{"compound": "tetragonal Sr3CaF8 (strontium calcium fluoride)", "space_group": "I4/mmm, tetragonal", "method": "HSE12s", "average volume per atom [Å3/atom]": 15.4}
{"compound": "hexagonal RbY2CsS4 (rubidium yttrium cesium sulfide)", "space_group": "P-6m2, hexagonal", "method": "DFT (LDA)", "ΔHf [eV per atom]": -2.06}